a-InGaZnO4 with 6.9 OH/nm², reaction O-SiH2(NEt2)* + H2O → O-SiH2(OH)* + HNEt2 (co-reactant's ligand exchange; following O-H* + SiH2(NEt2)2 → O-SiH2(NEt2)* + HNEt2; the grafted Si is bonded to one O of the surface), 1.16 nm² simulation cell; ωB97M-V//r2SCAN+rVV10 (remark: r2SCAN+rVV10 missed its lab check on barriers; a lower path may exist; one patch of a glass that a learned potential made); activation barrier (from the adsorbed state) 0.83 eV; transition-state energy (relative to the separated reactants) 0.05 eV; reverse barrier (from the adsorbed products) 1.07 eV; overall barrier (largest rise from any state to a later one, desorption included) 0.83 eV
Cu (111), bare, reaction RuO4 → RuO4* (between the inhibitors) at a full inhibitor layer of 1-hexyne (bound by BuCCH → C6H9* + ½ H2; 6.1 per nm²), 1.48 nm² periodic slab model; rev-vdW-DF2//r2SCAN+rVV10 (remark: not checked against measurements; the adsorbed precursor is ionized, so this holds only at about one per cell; the inhibitors move aside, over an unknown barrier; the top may be a constrained point on the way into the layer); activation barrier (from the adsorbed state) 1.45 eV
methylated amorphous SiO2 (a model of SiOCH), with 2.8 Si-CH3 and 1.4 OH per nm², reaction C-H* + RuO4 → C-(RuO4·H)*, 1.45 nm² cell; optB88-vdW//r2SCAN+rVV10 (remark: r2SCAN+rVV10 missed its lab check on barriers; a lower, reacted state exists; one patch of a glass that a learned potential made; the slab may have a lower form); activation barrier (from the adsorbed state) 1.37 eV
Si(100)-(2×1), with one NH2 and one H on each dimer, and every NH2 on the same side of the row, reaction N-H* + InMe3 → N-InMe2* + CH4 (first ligand exchange), 1.18 nm² cell; ωB97M-V//r2SCAN+rVV10 with a CCSD(T) cluster correction (remark: r2SCAN+rVV10 missed its lab check on barriers); activation barrier (from the adsorbed state) 1.23 eV; transition-state energy (relative to the separated reactants) 0.22 eV; reverse barrier (from the adsorbed products) 1.89 eV
β-phase Si3N4 (0001) surface functionalized with NH2 at 6.0 groups/nm² and NH at 6.0 groups/nm², etch step (*N)2(*NH)SiCl + HF(g) → (*N)2(*NH)SiF + HCl(g) (HF replacing Cl), lateral cell size: 1.50 nm²; r2SCAN+rVV10 (remark: this method missed its lab check on barriers); activation barrier (from the adsorbed state) 1.45 eV; transition-state energy (relative to the separated reactants) 0.92 eV; reverse barrier (from the adsorbed products) 1.89 eV
a-Al2O3 (7.2 OH/nm²), reaction O-[C4H12NSi]* + Hf(NMe2)4 → O-Hf(NMe2)3* + [C4H12NSi]NMe2 (Hf(NMe2)4 = tetrakis(dimethylamido)hafnium) at a full inhibitor layer of bis(dimethylamino)dimethylsilane (bound by SiMe2(NMe2)2 + H* → SiC4H12N* + C2H7N; 1.8 per nm²), less one molecule per cell,, 1.11 nm² periodic slab model; ωB97M-V//r2SCAN+rVV10 (remark: not checked against measurements; crowded by its periodic images; from a constrained structure, not a true saddle; one patch of a glass that a learned potential made; the slab has a lower form); activation barrier (from the adsorbed state) 1.41 eV
Mo (110), bare, reaction CF3C2H4SH → C3H4F3S* + H* (by C-H scission), 1.12 nm² periodic slab model; rev-vdW-DF2//r2SCAN+rVV10 (remark: r2SCAN+rVV10 missed its lab check on barriers); activation barrier (from the adsorbed state) 0.65 eV; transition-state energy (relative to the separated reactants) -1.06 eV
bare wurtzite ZnO(10-10), ligand transfer O* + Htfac → O-H* + tfac* (tfac = trifluoroacetylacetonate), which hands tfac to a top Zn atom (originally bonded to 3 O), 1.34 nm² cell; r2SCAN+rVV10 (remark: not checked against measurements; a higher saddle may lie on the way; a lower path may exist; the saddle covers only a later part of the step; the saddle may be that of another motion); activation barrier (from the start of the path) 0.08 eV; transition-state energy (relative to the separated reactants) -1.81 eV; overall barrier (largest rise from any state to a later one) 0.08 eV